Simulation summary

| Formula | Space group | Case | measured | Method | Remark | Result |
|---|---|---|---|---|---|---|
| Ti4NbGe3 | I4/mcm | (101) surface plane, thickness t = 9.0 Å | - | HSE06 | - | electronic density of states near the Fermi level (within about 0.2 eV) 0.543 states/eV per atom |
| Ni6Zn2N | Fm-3m | (111) surface plane, thickness t = 16.6 Å | - | r²SCAN | - | electronic density of states near the Fermi level (within about 0.2 eV) 0.500 states/eV per atom |
| KNaPdS2 | Cmc21 | - | - | HSE06 | - | calculated band gap E_g 2.3 eV |
| pyrochlore lanthanum stannate | - | Ti replacing La (Ti_La), 1-in-8 replacement | undoped La2Sn2O7 (pyrochlore, Fd-3m): band gap = 4.3 eV | HISS | doubtful | calculated largest gap near E_F 3.484 eV |
| Nb2MoSe2Te4 | P3m1 | - | - | LDA | - | electronic density of states near the Fermi level (within about 0.4 eV) 0.651 states/eV per atom |
| YPd2Sn | P6_3/mmc | (10-10) surface plane, thickness t = 11.8 Å | - | PBEsol | - | WF 3.6 eV |
| MgAlNO | Pca2_1 | Cu replacing Mg (Cu_Mg), 1-in-8 replacement | - | v2-sregTM | - | calculated electronic gap between occupied and empty levels 0.496 eV |
| tetragonal red lead | - | Zr replacing Pb (Zr_Pb) (6-fold site), 1-in-12 replacement | - | PBEsol | - | ΔE_sub -7.1 eV |
| Rb4KF5 | I4/m | (110) surface plane, thickness t = 12.4 Å | - | PBEsol | - | EA 0.7 eV |
| Y6As3TeS2 | C2/m | neutral S vacancy (V_S), 36-atom supercell | - | HISS | - | electronic density of states near the Fermi level (within about 0.4 eV) 0.295 states/eV per atom |
| KNbO3 (potassium niobate) | R-3 | (11-20) surface plane, thickness t = 10.9 Å | - | PBEsol | - | surface energy σ 0.4 J/m² |
| Zr3S4Se2 | P-3m1 | neutral S vacancy (V_S) (site 1 of 2), supercell size: 36 atoms, reference: pure elements | - | PET-OMat-S+D3(BJ) (machine-learned potential) | - | ΔE_f 3.7 eV |
| Sr2Pt2In | C2/c | - | - | vdW-DF2 | doubtful: it includes the strain energy of another functional's geometry | E_f -1.0 eV atom⁻¹ |
| CaSc4NiO8 | R3m | neutral Ni vacancy (V_Ni), 56-atom supercell | - | PBEsol | - | net spin magnetic moment per cell 4 μB; maximum local spin moment 1.519 μB |
| La2Pt3AgGe4 | C222 | Zn replacing Ge (Zn_Ge) (site 3 of 3), 1-in-12 replacement | - | PBEsol | - | ΔE_sub 0.8 eV |
| Mg2GaPN4 | Pmn2_1 | Hg replacing Ga (Hg_Ga), 1-in-4 replacement | - | r²SCAN | - | net spin magnetic moment per cell 1 μB; maximum local spin moment 0.313 μB |